SrTaSbO6 [P312] / r2SCAN / volume per atom: 14.5 Å³/atom
MnScRuO6 [P312] / r2SCAN / D_calc: 5.11 g/cc / E_hull (compound itself excluded from the hull): -4 meV per atom / energy of cohesion: 5.56 eV per atom
Ca2SiS4 (calcium thiosilicate) [Fd-3m] / r2SCAN / E_form: -1.58 eV per atom
PmMgAg2 [Fm-3m] / r2SCAN / volume per atom: 22.1 Å³/atom
Sc3Pt3AlSi2 [P-62m] / PBE / net magnetization: 0.00 μB per atom
SrTi(BO3)2 [R-3] / r2SCAN / D_calc: 3.73 g/cc / E_hull (compound itself excluded from the hull): 8 meV per atom / energy of cohesion: 6.64 eV per atom
AgBaTeF [P4/nmm] / HSE06 / computed electronic band gap: 2.44 eV
HfV2S4 [C2/m] / r2SCAN / E_form: -1.47 eV per atom
SrRhH7 [R3m], no spin / r2SCAN / D_calc: 3.09 g/cc / energy of cohesion: 2.94 eV per atom
Ni2CoF6 [P4_2/mnm] / r²SCAN+U / D_calc: 4.72 g/cc / E_hull (compound itself excluded from the hull): 0 meV per atom
YbBrF [P4/nmm] / PBE0 / volume per atom: 22.2 Å³/atom
Cs3NiGe5 [R32] / r2SCAN / E_form: -0.12 eV per atom
(NS2)(AsF6) [C2/m] / r²SCAN+D4 / volume per atom: 16.0 Å³/atom
CsTi2BrCl4 [Cmmm] / r²SCAN+U+rVV10 / computed min. direct gap: 2.13 eV
NbPdP8 [P-31c] / PBEsol / E_form: -0.43 eV per atom
TaMoN2 [P6_3/mmc] / r2SCAN / net magnetization: 0.00 μB per atom
Sc3BeC [Pm-3m] / r2SCAN / shear modulus: 73 GPa / E: 176 GPa
SiB2O5 [I-4] / PBE / volume per atom: 25.3 Å³/atom
BaPdAs2 [Cmcm] / HSE06 / computed min. direct gap: 0.77 eV
Cs2PdAs2 [Cmcm] / PBE / volume per atom: 35.5 Å³/atom
NaNiO3 [P2/m] / r²SCAN+U / E_form: -1.04 eV per atom
As3PTeS4 [P2_1/m] / r²SCAN+D4 / D_calc: 3.45 g/cc / E_hull (compound itself excluded from the hull): 43 meV per atom
Sc2GeF8 [Pm] / HSE06 / computed min. direct gap: 5.66 eV
LiCr2O4 [P2_1/c] / r2SCAN / volume per atom: 8.8 Å³/atom